Calculated properties

HSE06 gives MoPtNi4 (No. 216) a density of states within about 0.4 eV of the Fermi level of 0.649 states/eV per atom.
vdW-DF3-opt2 predicts that CaAg2ZnF8 (C2/m) has a density of states within about 0.4 eV of the Fermi level of 0.407 states/eV per atom.
r2SCAN gives LaFeIn5 (P4/mmm) (remark: not the ground state) a density of states within about 0.4 eV of the Fermi level of 0.506 states/eV per atom, a spin polarisation near the Fermi level of -19.88 % and a largest spin moment on one atom of 2.298 μB.
PBEsol gives BaCaZn2Ge2 (P-3m1) a density of states within about 0.4 eV of the Fermi level of 0.271 states/eV per atom.
r2SCAN+rVV10 gives HfTi3Si4 (Pmc21) a density of states within about 0.4 eV of the Fermi level of 0.346 states/eV per atom.
r2SCAN+rVV10 predicts that a neutral Te antisite on the Se site (site 3 of 6) in NbW3Se6Te2 (No. 6) (supercell of 24 atoms) (remark: doubtful: the cells may differ in a second way, such as a distortion that only some of them made, so their differences needn't come from the stated change) has a density of states within about 0.4 eV of the Fermi level of 0.265 states/eV per atom.
HISS gives 2H-NbSe2 a density of states within about 0.4 eV of the Fermi level of 0.601 states/eV per atom.
rev-vdW-DF2 predicts that TaW3Se8 (P-6m2) has a density of states within about 0.4 eV of the Fermi level of 0.233 states/eV per atom.
HSE06 gives a neutral Nb vacancy in NbIn (I4/mmm) (24-atom cell) a density of states within about 0.4 eV of the Fermi level of 0.488 states/eV per atom.
PBEsol predicts that Mg2Cd3AgCu2 (C222) has a density of states within about 0.4 eV of the Fermi level of 0.260 states/eV per atom.
r2SCAN predicts that a neutral Ir monovacancy (next to 4 Ir and 6 Zn) in SrIr5Zn7 (No. 5) (supercell of 26 atoms) has a density of states within about 0.4 eV of the Fermi level of 0.505 states/eV per atom.
HSE06 predicts that a K-for-Sr substitution in SrMg5 (No. 123) (1/9 substitution) (remark: doubtful) has a density of states within about 0.4 eV of the Fermi level of 0.387 states/eV per atom.
HSEsol gives Ti3AlC (No. 63) a density of states within about 0.4 eV of the Fermi level of 0.469 states/eV per atom.
r2SCAN gives Ba2AuSn3 (Fmmm) a density of states within about 0.4 eV of the Fermi level of 0.340 states/eV per atom.
PBEsol gives Eu substituting for Ba in BaSr2SnN (P2/m) (1 in 6) a density of states within about 0.4 eV of the Fermi level of 0.933 states/eV per atom, a spin polarisation near the Fermi level of 19.76 %, a net spin moment of the cell of 4.427 μB and a largest spin moment on one atom of 6.258 μB.
r2SCAN predicts that TiS2 (No. 136) has a density of states within about 0.4 eV of the Fermi level of 0.158 states/eV per atom.
GAM gives a neutral B interstitial in CaLaCo4P4 (P4/mmm) (40-atom cell) a density of states within about 0.4 eV of the Fermi level of 0.627 states/eV per atom, a spin polarisation near the Fermi level of 0.24 %, a net spin moment of the cell of 11.17 μB and a largest spin moment on one atom of 0.738 μB.
OFR2 gives FeCoPd2P2 (P-4m2) a density of states within about 0.4 eV of the Fermi level of 0.575 states/eV per atom.
HSE06 gives a Mn-for-Ru substitution in RuIr2Cu2Al4 (No. 5) (1/4 substitution) a density of states within about 0.4 eV of the Fermi level of 0.402 states/eV per atom, a spin polarisation near the Fermi level of -4.92 %, a net spin moment of the cell of 4.919 μB and a largest spin moment on one atom of 3.619 μB.
r2SCAN gives BaCuBi (P-6m2) a density of states within about 0.4 eV of the Fermi level of 0.276 states/eV per atom.
r2SCAN+SOC predicts that a neutral As vacancy in PtAs (P-3m1) (36-atom cell) has a density of states within about 0.4 eV of the Fermi level of 0.402 states/eV per atom.
SG4 predicts that NbWOs6 (P-3m1) has a density of states within about 0.4 eV of the Fermi level of 0.898 states/eV per atom.
HSE06 predicts that the neutral S self-interstitial in BaCu3S3 (No. 223) (supercell of 28 atoms) has a density of states within about 0.4 eV of the Fermi level of 0.243 states/eV per atom.
r2SCAN gives a Br-for-O substitution in rutile RuO2 (1/16 substitution) a density of states within about 0.4 eV of the Fermi level of 0.605 states/eV per atom.